{"formula": "LiTl₂AlF₆", "sg": "Fm3̄m", "xc": "DFT-r2SCAN", "ΔEf [eV/atom]": -2.97}
{"formula": "ZrTaNb₂Co₂", "sg": "Fmm2", "xc": "DFT-r2SCAN", "ΔEf [eV/atom]": -0.09}
{"formula": "Zr₂CrNi₉", "sg": "P4/mmm", "xc": "DFT-r2SCAN", "ΔEf [eV/atom]": -0.24}
{"formula": "C₆H₈Cl₂F₃N₃", "sg": "Cmcm", "xc": "r²SCAN+rVV10", "ΔEf [eV/atom]": -0.54}
{"formula": "Cs₄Zr₆BBr₁₇", "sg": "P4̄2₁m", "xc": "r²SCAN+rVV10", "ΔEf [eV/atom]": -1.78}
{"formula": "RbFe₂PdCl₈", "sg": "C2/m", "xc": "r²SCAN+U+rVV10", "ΔEf [eV/atom]": -1.12}
{"formula": "Fe₄Co₃", "sg": "Cm", "xc": "DFT-r2SCAN", "ΔEf [eV/atom]": -0.14}
{"formula": "LaPtAg", "sg": "Pnma", "xc": "DFT-r2SCAN", "ΔEf [eV/atom]": -0.85}
{"formula": "Zr₃Co₂AuAl₃", "sg": "P6̄2m", "xc": "DFT-r2SCAN", "ΔEf [eV/atom]": -0.56}
{"formula": "La₃Mg₂TaO₉", "sg": "P2₁/c", "xc": "DFT-r2SCAN", "ΔEf [eV/atom]": -3.47}
{"formula": "Ba₃Rh₄Ge₁₆", "sg": "I4/mmm", "xc": "DFT-r2SCAN", "ΔEf [eV/atom]": -0.41}
{"formula": "SrIrGe", "sg": "P6̄m2", "xc": "DFT-r2SCAN", "ΔEf [eV/atom]": -0.62}
{"formula": "VMnCo₂", "sg": "Fm3̄m", "xc": "DFT-r2SCAN", "ΔEf [eV/atom]": -0.21}
{"formula": "C5H5Ag2Cl2NS", "sg": "P21/c", "xc": "r²SCAN+rVV10", "ΔEf [eV/atom]": -0.21}
{"formula": "Y₆Al₂ON", "sg": "Fm3̄m", "xc": "DFT-r2SCAN", "ΔEf [eV/atom]": -1.28}
{"formula": "Ca₂Ag₆Sn", "sg": "C2/m", "xc": "DFT-r2SCAN", "ΔEf [eV/atom]": -0.24}
{"formula": "SrSO3", "sg": "P21/m", "xc": "DFT-r2SCAN", "ΔEf [eV/atom]": -2.36, "observed": "SrSO3 (phase not stated): formation enthalpy = -2.44 eV/atom (298 K)"}
{"formula": "BiCdO₂I", "sg": "P2₁/m", "xc": "r²SCAN+rVV10", "ΔEf [eV/atom]": -1.19}
{"formula": "ZrAu2Zn", "sg": "Pmmn", "xc": "DFT-r2SCAN", "ΔEf [eV/atom]": -0.51}
{"formula": "NbIr2Cu", "sg": "I4/mmm", "xc": "DFT-r2SCAN", "ΔEf [eV/atom]": -0.43}
{"formula": "Li₂USnTe₄", "sg": "P2/m", "xc": "r²SCAN+rVV10", "ΔEf [eV/atom]": -0.86}
{"formula": "Ti3Bi2", "sg": "R-3m", "xc": "DFT-r2SCAN", "ΔEf [eV/atom]": -0.23}
{"formula": "MgTi5Co6", "sg": "Immm", "xc": "DFT-r2SCAN", "ΔEf [eV/atom]": -0.34}
{"formula": "C7H9N", "sg": "P43", "xc": "r²SCAN+rVV10", "ΔEf [eV/atom]": -0.07}